Within r²SCAN, an In atom (bonded to 5 O and 1 H; to 5 O without the defect; 1.89 Å from the defect) at an O vacancy holding one H (charge -1; as H on metal; the missing O was bonded to 2 In and 2 Zn; nearest metals Zn at 1.8 Å, In at 2.0 Å, In at 2.3 Å, Zn at 2.4 Å and Zn at 3.3 Å) in amorphous In-Zn oxide (In:Zn = 1:3) (remark: such values missed their lab check, which had only other elements; a learned potential made the glass; it may ionize in a larger cell; metals trap two of the electrons, and in HSE06 such forms are almost never as stable as charge +1) is found to have a ¹¹⁵In quadrupolar coupling constant C_Q of 153 MHz and an EFG asymmetry parameter η of 0.68.

the gas-phase dissociation SiMe2(NHtBu)⁻ → SiMe2⁻ + NHtBu was studied in ωB97M-V//ωB97X-D3(BJ) (remark: not checked against measurements), where its energy of dissociation at 0 K equals 3.67 eV.